electron-impact dissociative attachment of ZnHF gas forming ZnH and F⁻ by PBE0-D3(BJ)//ωB97X-D3(BJ) (remark: not checked against measurements) -> E_th (thermochemical, 0 K) 2.08 eV
gas-phase ion-pair formation e⁻ + ScCl3(SMe2) → ScCl2(SMe2)⁺ + Cl⁻ + e⁻ by r²SCAN-D4//ωB97X-D3(BJ) (remark: not checked against measurements) -> E_th (thermochemical, 0 K) 7.73 eV
gas-phase dissociative ionization e⁻ + Ta(NtBu)Br2 → Ta(NtBu)Br + Br⁺ + 2 e⁻ by r²SCAN-D4//ωB97X-D3(BJ) (remark: not checked against measurements; a ground state's spin is unsure) -> E_th (thermochemical, 0 K) 16.60 eV
gas-phase electron-impact dissociative ionization ReO3F + e⁻ → F⁺ + ReO3 + 2e⁻ by CCSD(T)//ωB97X-D3(BJ) (remark: not checked against measurements; some of this molecule's thresholds have a large triples correction) -> E_th (thermochemical, 0 K) 22.71 eV